1. Si(110), with one H on each top Si atom, etch step (*Si)(*SiH)2Si• + CH3Cl(g) → (*Si)(*SiH)2SiCl + CH3(g) (the dangling bond taking Cl from CH3Cl), 1.25 nm² cell: r2SCAN+rVV10 Si-Cl distance at the transition state (a bond that the reaction forms) 2.45 Å, chlorine–carbon separation in the transition state for the bond that breaks 2.02 Å, lower limit of the transition-state imaginary vibrational frequency 319 1/cm